Simulation summary

With r2SCAN+rVV10, we obtain for the reaction 1/2 H2(g) → H(surface) on Au(100) + 11.9 H/nm² (adsorbed on the bare surface) (periodic surface cell, 1.34 nm² in area) (remark: this method missed its lab check) a mean reaction energy (from zero up to this coverage) of 0.05 eV and a mean reaction energy (from 8.9 per nm² up to this coverage) of 0.13 eV.

Calculations on the reaction O(surface) + 2 HCl(g) → 2 Cl(surface) + H2O(g) on hexagonal La₂O₃(0001), clean at the outset, after O→Cl exchange of 5.8 O per nm² with 2 Cl per O removed (periodic surface cell, 1.20 nm² in area) with RPBE//r2SCAN+rVV10 (remark: not checked against measurements; a rebuilt layer, which a real surface needn't reach) yield a mean reaction energy (from zero up to this coverage) of -2.41 eV and a mean reaction energy (from 3.3 per nm² up to this coverage) of -2.27 eV.

Calculations on the reaction HCl(g) → HCl(surface, split or whole) on HCl-covered Cu₂O(111) (9.7 HCl/nm², initially bare) (periodic surface cell, 1.24 nm² in area) with r2SCAN+rVV10 (remark: not checked against measurements; a rebuilt layer, which a real surface needn't reach) yield a mean reaction energy (from zero up to this coverage) of -1.42 eV and a mean reaction energy (from 7.3 per nm² up to this coverage) of -1.00 eV.

Calculations on the reaction 1/2 N2(g) → N(surface) on rearranged form of bare C54-TiSi2(001), after adsorbing 0.6 N per nm² (1.57 nm² cell) with rev-vdW-DF2//r2SCAN+rVV10 (remark: not checked against measurements; a rebuilt layer, which a real surface needn't reach) yield a mean reaction energy (from zero up to this coverage) of -1.48 eV.

Calculations on the reaction HCl(g) → HCl(surface, split or whole) on HCl-adsorbed anatase TiO₂(001) (7.0 HCl/nm², initially bare) (periodic surface cell, 1.28 nm² in area) with RPBE//r2SCAN+rVV10 (remark: not checked against measurements; a rebuilt layer, which a real surface needn't reach; the starting surface has a lower form) yield a mean reaction energy (from zero up to this coverage) of -0.64 eV and a mean reaction energy (from 5.5 per nm² up to this coverage) of -0.06 eV.

With r2SCAN+rVV10, we obtain for the reaction HF(g) → HF(surface, split or whole) on rutile-type SnO₂(110) slab with 2.3 HF per nm² adsorbed on its originally bare surface (periodic surface cell, 1.29 nm² in area) (remark: not checked against measurements; sensitive to the slab's thickness) a mean reaction energy (from zero up to this coverage) of -2.29 eV and a mean reaction energy (from 1.6 per nm² up to this coverage) of -2.22 eV.

Calculations on the reaction H2S(g) → S(surface) + H2(g) on W(110) + 10.6 S/nm² (adsorbed on the bare surface) (periodic surface cell, 0.85 nm² in area) with RPBE//r2SCAN+rVV10 (remark: r2SCAN+rVV10 missed its lab check) yield a mean reaction energy (from zero up to this coverage) of -1.83 eV.

With r2SCAN+rVV10, we obtain for the reaction O(g) → O(surface) on O-adsorbed ZrN(100) (θ = 19.1 O/nm², initially adsorbate-free surface) (periodic surface cell, 0.84 nm² in area) (remark: not checked against measurements; a rebuilt layer, which a real surface needn't reach; the slab may be too thin) a mean reaction energy (from zero up to this coverage) of -6.53 eV.

Calculations on the reaction H2O(g) → O(surface) + H2(g) on 4H-SiC(000-1), with one H on each top C atom, after adsorbing 12.2 O per nm² (0.98 nm² cell) with RPBE//r2SCAN+rVV10 (remark: r2SCAN+rVV10 missed its lab check on metals; a rebuilt layer, which a real surface needn't reach; on the hexagonally stacked one of this polytype's two terraces) yield a mean reaction energy (from zero up to this coverage) of -0.26 eV.

Calculations on the reaction 1/2 H2(g) → H(surface) on Ag(111) + 10.4 H/nm² (adsorbed on the bare surface) (periodic surface cell, 0.86 nm² in area) with RPBE//r2SCAN+rVV10 (remark: r2SCAN+rVV10 missed its lab check) yield a mean reaction energy (from zero up to this coverage) of 0.35 eV and a mean reaction energy (from 7.0 per nm² up to this coverage) of 0.40 eV.

Calculations on the reaction O(surface) + Cl2(g) → 2 Cl(surface) + 1/2 O2(g) on initially clean α-Al₂O₃(11̄02) surface with 1.6 O atoms per nm² each replaced by 2 Cl (periodic surface cell, 1.22 nm² in area) with r2SCAN+rVV10 (remark: not checked against measurements; a rebuilt layer, which a real surface needn't reach) yield a mean reaction energy (from zero up to this coverage) of -0.71 eV.

Calculations on the reaction O(g) → O(surface) on diamond(111), with one H on each top C atom, after adsorbing 1.1 O per nm² (periodic surface cell, 0.88 nm² in area) with rev-vdW-DF2//r2SCAN+rVV10 (remark: r2SCAN+rVV10 missed its lab check on metals) yield a mean reaction energy (from zero up to this coverage) of -4.70 eV.

With RPBE//r2SCAN+rVV10, we obtain for the reaction HBr(g) → Br(surface) + 1/2 H2(g) on Al(100) + 6.3 Br/nm² (adsorbed on the bare surface) (periodic surface cell, 1.27 nm² in area) (remark: r2SCAN+rVV10 missed its lab check; a rebuilt layer, which a real surface needn't reach) a mean reaction energy (from zero up to this coverage) of -1.09 eV.

Calculations on the reaction HCl(g) → HCl(surface, split or whole) on β-Si3N4(0001) with 6.0 OH and 6.0 NH per nm², after adsorbing 0.7 HCl per nm² (1.50 nm² cell) with r2SCAN+rVV10 (remark: not checked against measurements; the starting surface has a lower form) yield a mean reaction energy (from zero up to this coverage) of -0.56 eV.

Calculations on the reaction HF(g) → F(surface) + 1/2 H2(g) on Rh(111) + 1.3 F/nm² (adsorbed on the bare surface) (periodic surface cell, 0.75 nm² in area) with r2SCAN+rVV10 (remark: this method missed its lab check; its electronic state is in doubt; r2SCAN+rVV10's magnetism here may be an artefact) yield a mean reaction energy (from zero up to this coverage) of -0.05 eV.

With rev-vdW-DF2//r2SCAN+rVV10, we obtain for the reaction H(surface) + HI(g) → I(surface) + H2(g) on mixed H/I-terminated Si(110), made from the one-H-per-top-Si-atom surface by replacing 2.4 H per nm² with I (periodic surface cell, 1.25 nm² in area) (remark: r2SCAN+rVV10 missed its lab check on metals) a mean reaction energy (from zero up to this coverage) of -0.88 eV and a mean reaction energy (from 0.8 per nm² up to this coverage) of -0.88 eV.

With rev-vdW-DF2//r2SCAN+rVV10, we obtain for the reaction 1/2 Br2(g) → Br(surface) on Nb(110) + 9.8 Br/nm² (adsorbed on the bare surface) (periodic surface cell, 0.92 nm² in area) (remark: r2SCAN+rVV10 missed its lab check) a mean reaction energy (from zero up to this coverage) of -2.54 eV and a mean reaction energy (from 6.5 per nm² up to this coverage) of -1.51 eV.

Calculations on the reaction I(g) → I(surface) on Ru(101̄0) + 4.4 I/nm² (adsorbed on the bare surface) (periodic surface cell, 0.92 nm² in area) with RPBE//r2SCAN+rVV10 (remark: r2SCAN+rVV10 missed its lab check; r2SCAN+rVV10's magnetism here may be an artefact) yield a mean reaction energy (from zero up to this coverage) of -2.90 eV.

Calculations on the reaction 1/2 S2(g) → S(surface) on initially bare Cu(100), after adsorbing 15.8 S per nm² (1.01 nm² cell) with r2SCAN+rVV10 (remark: this method missed its lab check; a rebuilt layer, which a real surface needn't reach) yield a mean reaction energy (from zero up to this coverage) of -1.72 eV and a mean reaction energy (from 11.8 per nm² up to this coverage) of -1.39 eV.

With HSE06//r2SCAN+rVV10, we obtain for the reaction O(surface) + Cl2(g) → 2 Cl(surface) + 1/2 O2(g) on initially bare rutile GeO2(110), after replacing 3.7 O per nm² by 2 Cl each (1.07 nm² cell) (remark: not checked against measurements; sensitive to the slab's thickness) a mean reaction energy (from zero up to this coverage) of 0.22 eV.

Calculations on the reaction 1/2 F2(g) → F(surface) on initially bare GaAs(110), after adsorbing 3.0 F per nm² (1.35 nm² cell) with HSE06//r2SCAN+rVV10 (remark: r2SCAN+rVV10 missed its lab check on metals; a rebuilt layer, which a real surface needn't reach) yield a mean reaction energy (from zero up to this coverage) of -3.48 eV and a mean reaction energy (from 1.5 per nm² up to this coverage) of -3.89 eV.

With RPBE//r2SCAN+rVV10, we obtain for the reaction H2S(g) → S(surface) + H2(g) on clean CoSi₂(111) (Si-Co-Si trilayer at the surface) after uptake of 16.4 S/nm² (periodic surface cell, 1.10 nm² in area) (remark: not checked against measurements; a rebuilt layer, which a real surface needn't reach) a mean reaction energy (from zero up to this coverage) of -0.45 eV.

Calculations on the reaction HBr(g) → Br(surface) + 1/2 H2(g) on initially bare InP(110), after adsorbing 1.4 Br per nm² (1.47 nm² cell) with rev-vdW-DF2//r2SCAN+rVV10 (remark: r2SCAN+rVV10 missed its lab check on metals) yield a mean reaction energy (from zero up to this coverage) of -0.90 eV.

With rev-vdW-DF2//r2SCAN+rVV10, we obtain for the reaction O(surface) + F2(g) → 2 F(surface) + 1/2 O2(g) on fluorinated monoclinic HfO2(001), with 7.6 bridging F per nm², after replacing 2.8 O per nm² by 2 F each (1.05 nm² cell) (remark: not checked against measurements; a rebuilt layer, which a real surface needn't reach; the starting surface has a lower form) a mean reaction energy (from zero up to this coverage) of -4.63 eV.

Calculations on the reaction I(g) → I(surface) on I-adsorbed TiN(100) (θ = 5.6 I/nm², initially adsorbate-free surface) (periodic surface cell, 0.71 nm² in area) with RPBE//r2SCAN+rVV10 (remark: not checked against measurements) yield a mean reaction energy (from zero up to this coverage) of -2.07 eV.

Calculations on the reaction NH2(surface) + 1/2 Cl2(g) → Cl(surface) + 1/2 N2(g) + H2(g) on GaN(101̄0) with 4.1 × 10¹⁴ NH₂ cm⁻² replaced by Cl, starting from one NH₂ per top Ga and one H per top N (periodic surface cell, 0.99 nm² in area) with HSE06//r2SCAN+rVV10 (remark: not checked against measurements) yield a mean reaction energy (from zero up to this coverage) of -0.90 eV.

Calculations on the reaction O(g) → O(surface) on cubic-phase TaN (100) surface, bare before adsorption, with 5.2 × 10¹⁴ O atoms/cm² adsorbed (periodic surface cell, 0.77 nm² in area) with r2SCAN+rVV10 (remark: not checked against measurements; a rebuilt layer, which a real surface needn't reach; the starting surface has a lower form) yield a mean reaction energy (from zero up to this coverage) of -7.21 eV.

Calculations on the reaction OH(surface) + 1/2 Br2(g) → Br(surface) + 1/2 O2(g) + 1/2 H2(g) on surface obtained from hydroxylated MgO(111) (13.1 bridging OH per nm²) by 13.1 OH-to-Br substitutions per nm² (periodic surface cell, 0.92 nm² in area) with r2SCAN+rVV10 (remark: not checked against measurements; a rebuilt layer, which a real surface needn't reach) yield a mean reaction energy (from zero up to this coverage) of 2.35 eV.

With rev-vdW-DF2//r2SCAN+rVV10, we obtain for the reaction HCl(g) → Cl(surface) + 1/2 H2(g) on Ta(110) + 9.8 Cl/nm² (adsorbed on the bare surface) (periodic surface cell, 0.92 nm² in area) (remark: r2SCAN+rVV10 missed its lab check) a mean reaction energy (from zero up to this coverage) of -2.19 eV.

Calculations on the reaction O(surface) + 1/2 S2(g) → S(surface) + 1/2 O2(g) on initially bare monoclinic WO3(001), after replacing 5.5 O per nm² by S (1.08 nm² cell) with r2SCAN+rVV10 (remark: not checked against measurements) yield a mean reaction energy (from zero up to this coverage) of 1.95 eV.

Calculations on the reaction H(surface) + HCl(g) → Cl(surface) + H2(g) on Cl-exchanged Ge(100)-(2×1):H (one H per dimer atom) with 4.7 H per nm² converted to Cl (periodic surface cell, 1.28 nm² in area) with rev-vdW-DF2//r2SCAN+rVV10 (remark: r2SCAN+rVV10 missed its lab check on metals) yield a mean reaction energy (from zero up to this coverage) of -0.67 eV and a mean reaction energy (from 3.1 per nm² up to this coverage) of -0.60 eV.

Calculations on the reaction O(surface) + F2(g) → 2 F(surface) + 1/2 O2(g) on initially clean TiO₂-ended tetragonal SrTiO₃(001) slab in which 0.8 O nm⁻² have each been replaced by 2 F (periodic surface cell, 1.21 nm² in area) with RPBE//r2SCAN+rVV10 (remark: not checked against measurements) yield a mean reaction energy (from zero up to this coverage) of -5.21 eV.